Simulation summary

fcc Cu(111)/hcp Ru(0001) junction with 6.8 × 10¹⁴ N atoms/cm² at the interface, bottom-up sequence, lattice matching 13:12 (surface cells), largest strain 1.4%, in-plane rotation of close-packed rows 16° per successive crystal; r²SCAN (remark: an idealized interface); mean Bader charge of the interlayer's N atoms -1.08 e; shortest N-Cu distance 1.86 Å; shortest N-Ru distance 1.91 Å
MnP-type NiSi(010) / 12.3 N atoms nm⁻² / MnP-type NiSi(010), stack order bottom → top, close-packed rows ∥; r²SCAN (remark: an idealized interface; a lower structure may exist); mean Bader charge of the interlayer's N atoms -2.26 e; shortest N-Si distance 1.71 Å; shortest N-Ni distance 2.06 Å